Computed values

DD-RSH-CAM gives a Cr dopant on a Cu site in stannite-type Cu2CdSiTe4 (substitution level 1/8) a computed largest energy gap near the Fermi level of 0.982 eV, a computed HOMO-LUMO gap of 0.982 eV, a net spin magnetisation per cell of 5 Bohr magnetons and a max. atomic spin moment m_s of 4.282 Bohr magnetons.

r2SCAN+D3(BJ)-ATM gives a Sb dopant on an As site in BaPtAs2O8 (C2/m, #12) (substitution level 1/6) a substitution energy of 0.92 eV.

r²SCAN gives a Sn dopant on a Ga site in Nb4GaC2P (P-6m2, #187) (substitution level 1/4) an a of 3.246 Å, a unit-cell edge length c of 12.53 Å, an average distance from the dopant site to its 6 nearest neighbors of 2.893 Å and a change in average atomic volume of 1.334 %.

rev-vdW-DF2 gives SrInAlGe2 (P3m1, #156) an average DOS within approximately ±0.4 eV of the Fermi level of 0.143 states/eV per atom.

r²SCAN predicts that Pt4CuGa (C2/m, #12) has an a of 11.39 Å, a unit-cell parameter b of 2.807 Å, a unit-cell edge length c of 5.565 Å, a volumetric mass density of 17.59 g/cm^3, a mean NN distance of 2.625 Å and a conventional unit-cell parameter β of 104.2 °.

GGA-PBEsol gives a neutral Cd vacancy (site 2 of 5) in Cd5ZnS3Se3 (Cm, #8) (24-atom supercell, elemental reference states) (remark: doubtful) an E_f of 3.36 eV.

HSE gives La2Nb2O5S2 (I4/mmm, #139) an enthalpy of formation of -2.72 eV/atom.

r²SCAN predicts that La2HfO5 (Cmcm, #63) has an a of 4.194 Å, a unit-cell parameter b of 12.03 Å and a unit-cell edge length c of 11.14 Å.